DFT results

Calculations on Li2SrMg2Pt (space group P-3m1) (element: Sr) with a learned potential, harmonic, on a structure that the potential relaxed and DFT didn't yield a lowest optical phonon at Γ (negative if imaginary) by a learned potential of 25 cm⁻¹, a highest phonon at Γ without the LO shift by a learned potential of 380 cm⁻¹, a lowest phonon among the waves that double the cell (negative if imaginary) by a learned potential of 8 cm⁻¹, a most imaginary phonon (negative, or 0 if there is none) by a learned potential of 0 cm⁻¹, a top of the phonon spectrum by a learned potential of 392 cm⁻¹ and a mean phonon frequency by a learned potential of 196 cm⁻¹.

Calculations on AlCaGe (space group P6_3/mmc) with r²SCAN yield a density of 3.44 g/cm³, an energy above competing phases of 17 meV/atom, a cohesive energy of 3.73 eV/atom and a states at Fermi level of 0.20 per eV per atom.